compound	space group	system	functional	remark	result
PbSnO3	C2/c	neutral Pb-on-Sn antisite (site 1 of 2), 40-atom cell, from the pure elements	LDA	doubtful: it includes the strain energy of another functional's geometry	energy of formation 2.66 eV
LaVN<sub>2</sub>	P3<sub>1</sub>21	(10-10) face, film thickness 6.4 Å	PET-OMat-S (machine-learned potential)	-	γ<sub>surf</sub> 1.27 J m⁻²